(11-20)-oriented Co4Rh3 surface (space group R-3m), 5.2 Å film
functional: PET-OMat-S (machine-learned potential)
surface energy: 2.33 J m-2

(110)-oriented Al3Ru5Ti2 surface (space group P2/m), 11.1 Å film
functional: HISS
remark: doubtful: it includes the strain energy of another functional's geometry
surface energy: 3.09 J m-2

(101)-oriented Al2BaTe4 surface (space group P4/nbm), 10.5 Å film
functional: HISS
remark: doubtful: it includes the strain energy of another functional's geometry
surface energy: 0.47 J m-2

(10-10)-oriented Al3ZnSc3Ge2 surface (space group P-62m), 11.7 Å film
functional: HISS
remark: doubtful: it includes the strain energy of another functional's geometry
surface energy: 1.18 J m-2